Simulation summary

With DFT (r2SCAN), we obtain for BeAl$_{2}$Si$_{34}$C$_{36}$ (space group Cm) a bulk modulus B$_{0}$ of 221 GPa.
Calculations on PtV$_{5}$F$_{24}$ (space group P-1) with r2SCAN+rVV10 yield a crystal density of 4.17 g cm⁻³, an E$_{compound}$ − E$_{competing}$ phases of 41 meV per atom and a cohesive energy of the solid of 4.58 eV per atom.
Calculations on NaBa$_{2}$IrO$_{6}$ (space group Fm-3m) with DFT (r2SCAN) yield a modulus of elasticity in shear of 45 GPa and an elastic modulus (E) of 115 GPa.
Calculations on the Ca$_{4}$Sn$_{3}$Te$_{7}$(0001) surface (space group R-3m) with r2SCAN+rVV10 (remark: may be polar) yield a specific surface energy of 0.99 J m⁻².